Calculated properties

* α-Ga2O3 (R-3c) with Ta on 6.25% of the Ga sites (2.6×10²¹ cm⁻³), periodic array of neutral dopants, at the undoped r2SCAN lattice, no spin-orbit coupling: HSE06 on r2SCAN geometries (remark: this method missed its lab check; dopant states pin the Fermi level, so the carrier count is an estimate) electron effective mass from the plasma frequency (undoped host, rigid bands, same n) 0.314 mₑ, unscreened plasma energy of the undoped host in the rigid-band approximation at the same electron concentration 1.01 eV
* heavily silicon-doped BP (F-43m, 2.7×10²¹ dopant atoms/cm³ on 6.25% of the boron sites), neutral dopants arranged periodically, fixed undoped r2SCAN cell, without spin-orbit interaction: TASK on r2SCAN geometries (remark: the same calculation in HSE06 missed its lab check) electron effective mass from the plasma frequency (undoped host, rigid bands, same n) 0.418 mₑ, unscreened plasma energy of the undoped host in the rigid-band approximation at the same electron concentration 2.97 eV
* BAs (space group F-43m) doped with 5.7×10²⁰ cm⁻³ Ge occupying 1.56% of the As sublattice, neutral dopants arranged periodically, fixed undoped r2SCAN cell, without spin-orbit interaction: TASK on r2SCAN geometries (remark: the same calculation in HSE06 missed its lab check) plasma effective mass of holes (undoped host, rigid bands, same carrier density) 0.292 mₑ, unscreened plasma energy of the undoped host in the rigid-band approximation at the same hole concentration 1.64 eV
* Tl-doped Si3Ge (P-4m2, 6.25% of Ge sites substituted, 7.5×10²⁰ cm⁻³), ordered alloy phase, periodic dopants in the neutral charge state, undoped r2SCAN lattice vectors, spin-orbit effects omitted: r²SCAN (remark: the same calculation in HSE06 missed its lab check) plasma effective mass of holes (undoped host, rigid bands, same carrier density) 0.344 mₑ, unscreened plasma energy of the undoped host in the rigid-band approximation at the same hole concentration 1.74 eV
* heavily magnesium-doped BAs (F-43m, 1.1×10²¹ dopant atoms/cm³ on 3.12% of the boron sites), neutral dopants arranged periodically, fixed undoped r2SCAN cell, without spin-orbit interaction: HSE06 on r2SCAN geometries (remark: this method missed its lab check) plasma effective mass of holes (undoped host, rigid bands, same carrier density) 0.352 mₑ, unscreened plasma energy of the undoped host in the rigid-band approximation at the same hole concentration 2.11 eV
* AlP (space group F-43m) doped with 7.6×10²⁰ cm⁻³ Mg occupying 3.12% of the Al sublattice, neutral dopants arranged periodically, fixed undoped r2SCAN cell, without spin-orbit interaction: r²SCAN (remark: the same calculation in HSE06 missed its lab check) plasma effective mass of holes (undoped host, rigid bands, same carrier density) 0.642 mₑ, unscreened plasma energy of the undoped host in the rigid-band approximation at the same hole concentration 1.28 eV
* HfS2 (P-3m1) with P on 5.56% of the S sites (1.7×10²¹ cm⁻³), neutral dopants periodically arranged in the layered bulk, cell fixed to the undoped r2SCAN+rVV10 one, spin-orbit interaction omitted: LAK on r2SCAN+rVV10 geometries (remark: the same calculation in HSE06 missed its lab check) plasma effective mass of holes (undoped host, rigid bands, same carrier density) 0.929 mₑ, unscreened plasma energy of the undoped host in the rigid-band approximation at the same hole concentration 1.57 eV
* 2H-MoSe2 (P63/mmc) with P on 2.08% of the Se sites (6.7×10²⁰ cm⁻³), bulk layered crystal, periodic array of neutral dopants, at the undoped r2SCAN+rVV10 lattice, no spin-orbit coupling: HSE06 on r2SCAN+rVV10 geometries (remark: this method missed its lab check) plasma effective mass of holes (undoped host, rigid bands, same carrier density) 0.911 mₑ, unscreened plasma energy of the undoped host in the rigid-band approximation at the same hole concentration 1.01 eV